Calculated properties

HSE06 ΔSCF on r2SCAN+rVV10 geometries run on α-cristobalite SiO2(101) with 4.9 Si-CH3 per nm², C atom (in C4F6; bonded to 2 F and C) of reacted hexafluorobutadiene (turned into C5H3F6 (with CH3 from the slab, on Si)), coverage 0.61 per nm² (remark: not checked against measurements; other products may be lower) finished: C 1s binding energy shift relative to C bonded to 2 F and C in gas-phase C₄F₆ = -1.54 eV